Calculated properties

[r2SCAN meta-GGA] Co3Ir2Pt2 in C2/m, No. 12: modulus of elasticity in shear = 111 GPa, modulus of elasticity in tension = 289 GPa, lateral contraction ratio ν = 0.31, mass per unit volume = 16.9 g/cc, inverse volume compressibility = 249 GPa, elastic anisotropy index Aᵁ = 0.97
[r2SCAN meta-GGA] Pd6Sb2P in P-62m, No. 189: modulus of elasticity in shear = 13.7 GPa, modulus of elasticity in tension = 39.7 GPa, lateral contraction ratio ν = 0.45, mass per unit volume = 10.2 g/cc, inverse volume compressibility = 133 GPa, elastic anisotropy index Aᵁ = 2.3
[r2SCAN+rVV10] C32H20Cl4Cu2N2O8 in C2/m, No. 12: modulus of elasticity in shear = 5.2 GPa, modulus of elasticity in tension = 13.6 GPa, lateral contraction ratio ν = 0.32, mass per unit volume = 1.72 g/cc, inverse volume compressibility = 11.4 GPa, elastic anisotropy index Aᵁ = 10
[r2SCAN meta-GGA] Hf2Ni2Cu in Immm, No. 71: modulus of elasticity in shear = 56.9 GPa, modulus of elasticity in tension = 153 GPa, lateral contraction ratio ν = 0.35, mass per unit volume = 11.9 g/cc, inverse volume compressibility = 166 GPa, elastic anisotropy index Aᵁ = 0.46
[r2SCAN meta-GGA] RbPtO2 in Cmcm, No. 63: modulus of elasticity in shear = 13.9 GPa, modulus of elasticity in tension = 36.6 GPa, lateral contraction ratio ν = 0.32, mass per unit volume = 5.93 g/cc, inverse volume compressibility = 19.5 GPa, elastic anisotropy index Aᵁ = 8.9
[r2SCAN+U] Ca3Fe2(SeO3)6 in R-3c: modulus of elasticity in shear = 30.7 GPa, modulus of elasticity in tension = 78.1 GPa, lateral contraction ratio ν = 0.27, mass per unit volume = 4.00 g/cc, inverse volume compressibility = 54.1 GPa, elastic anisotropy index Aᵁ = 0.83
[r2SCAN meta-GGA] Y4Ni3Al in Pmm2, No. 25: modulus of elasticity in shear = 23.7 GPa, modulus of elasticity in tension = 64.2 GPa, lateral contraction ratio ν = 0.35, mass per unit volume = 5.46 g/cc, inverse volume compressibility = 73.0 GPa, elastic anisotropy index Aᵁ = 0.67
[r2SCAN meta-GGA] Sr2Pd3AuZn4 in P-4m2: modulus of elasticity in shear = 18.0 GPa, modulus of elasticity in tension = 50.1 GPa, lateral contraction ratio ν = 0.39, mass per unit volume = 7.88 g/cc, inverse volume compressibility = 77.7 GPa, elastic anisotropy index Aᵁ = 2.1
[r2SCAN+rVV10] CuSb6O8(SO4)2 in P-1, No. 2: modulus of elasticity in shear = 21.7 GPa, modulus of elasticity in tension = 55.9 GPa, lateral contraction ratio ν = 0.29, mass per unit volume = 5.10 g/cc, inverse volume compressibility = 43.4 GPa, elastic anisotropy index Aᵁ = 1.4
[r2SCAN meta-GGA] VW2 in Fmmm, No. 69: modulus of elasticity in shear = 109 GPa, modulus of elasticity in tension = 289 GPa, lateral contraction ratio ν = 0.33, mass per unit volume = 15.4 g/cc, inverse volume compressibility = 276 GPa, elastic anisotropy index Aᵁ = 0.20
[r2SCAN meta-GGA] PtAlO2 in R-3m, No. 166: modulus of elasticity in shear = 123 GPa, modulus of elasticity in tension = 315 GPa, lateral contraction ratio ν = 0.28, mass per unit volume = 10.2 g/cc, inverse volume compressibility = 233 GPa, elastic anisotropy index Aᵁ = 1.4
[r2SCAN+rVV10] Pb2Te3 in C2/c: modulus of elasticity in shear = 13.8 GPa, modulus of elasticity in tension = 36.1 GPa, lateral contraction ratio ν = 0.31, mass per unit volume = 7.78 g/cc, inverse volume compressibility = 30.2 GPa, elastic anisotropy index Aᵁ = 2.1
[r2SCAN meta-GGA] MoPt2Si3 in Pmc2_1, No. 26: modulus of elasticity in shear = 103 GPa, modulus of elasticity in tension = 265 GPa, lateral contraction ratio ν = 0.29, mass per unit volume = 10.7 g/cc, inverse volume compressibility = 208 GPa, elastic anisotropy index Aᵁ = 0.39
[r2SCAN meta-GGA] NiRh4ZnGa2 in P4/mmm, No. 123: modulus of elasticity in shear = 96.3 GPa, modulus of elasticity in tension = 251 GPa, lateral contraction ratio ν = 0.31, mass per unit volume = 10.6 g/cc, inverse volume compressibility = 215 GPa, elastic anisotropy index Aᵁ = 0.32
[r2SCAN meta-GGA] Pd6CuAu in P4/mmm: modulus of elasticity in shear = 49.3 GPa, modulus of elasticity in tension = 135 GPa, lateral contraction ratio ν = 0.37, mass per unit volume = 12.6 g/cc, inverse volume compressibility = 175 GPa, elastic anisotropy index Aᵁ = 1.5
[r2SCAN meta-GGA] ScWFe4 in F-43m, No. 216: modulus of elasticity in shear = 90.7 GPa, modulus of elasticity in tension = 229 GPa, lateral contraction ratio ν = 0.27, mass per unit volume = 9.25 g/cc, inverse volume compressibility = 163 GPa, elastic anisotropy index Aᵁ = 0.08
[r2SCAN meta-GGA] SrScSi4N7 in P6_3mc, No. 186: modulus of elasticity in shear = 132 GPa, modulus of elasticity in tension = 324 GPa, lateral contraction ratio ν = 0.23, mass per unit volume = 3.94 g/cc, inverse volume compressibility = 197 GPa, elastic anisotropy index Aᵁ = 0.04
[r2SCAN+rVV10] CmBr2F in R3m, No. 160: modulus of elasticity in shear = 15.6 GPa, modulus of elasticity in tension = 40.3 GPa, lateral contraction ratio ν = 0.29, mass per unit volume = 7.01 g/cc, inverse volume compressibility = 22.8 GPa, elastic anisotropy index Aᵁ = 4.1
[r2SCAN+rVV10] Hg3ZrS2Cl6 in P2_1/c, No. 14: modulus of elasticity in shear = 11.7 GPa, modulus of elasticity in tension = 30.5 GPa, lateral contraction ratio ν = 0.30, mass per unit volume = 5.18 g/cc, inverse volume compressibility = 25.0 GPa, elastic anisotropy index Aᵁ = 1.0 [observed: Hg3ZrS2Cl6 (monoclinic): density 5.13 g/cm³ (X-ray density)]
[r2SCAN meta-GGA] MgZr5In6 in C2/m, No. 12: modulus of elasticity in shear = 52.6 GPa, modulus of elasticity in tension = 133 GPa, lateral contraction ratio ν = 0.26, mass per unit volume = 7.41 g/cc, inverse volume compressibility = 92.7 GPa, elastic anisotropy index Aᵁ = 0.43
[r2SCAN meta-GGA] LaPdSi in P6_3/mmc, No. 194: modulus of elasticity in shear = 32.3 GPa, modulus of elasticity in tension = 87.1 GPa, lateral contraction ratio ν = 0.35, mass per unit volume = 6.71 g/cc, inverse volume compressibility = 94.0 GPa, elastic anisotropy index Aᵁ = 0.19
[r2SCAN+rVV10] Cs2CuBrCl6 in I4/mmm, No. 139: modulus of elasticity in shear = 8.4 GPa, modulus of elasticity in tension = 21.9 GPa, lateral contraction ratio ν = 0.31, mass per unit volume = 3.52 g/cc, inverse volume compressibility = 18.7 GPa, elastic anisotropy index Aᵁ = 2.6
[r2SCAN meta-GGA] LaMgZn4 in P6/mmm: modulus of elasticity in shear = 42.3 GPa, modulus of elasticity in tension = 105 GPa, lateral contraction ratio ν = 0.24, mass per unit volume = 5.93 g/cc, inverse volume compressibility = 66.8 GPa, elastic anisotropy index Aᵁ = 0.04
[r2SCAN+rVV10] Y2AgSb4 in P-4m2, No. 115: modulus of elasticity in shear = 30.2 GPa, modulus of elasticity in tension = 79.2 GPa, lateral contraction ratio ν = 0.31, mass per unit volume = 6.97 g/cc, inverse volume compressibility = 69.1 GPa, elastic anisotropy index Aᵁ = 0.46